Simulation summary

| crystal | symmetry | method | remark | elastic stiffness constant C11 [GPa] | elastic stiffness constant C12 [GPa] | elastic stiffness constant C44 [GPa] |
|---|---|---|---|---|---|---|
| Nb | Fm-3m | DFT-PBE | doubtful: the cell is unstable against strain in DFT | -17.53 | 255.6 | -51.60 |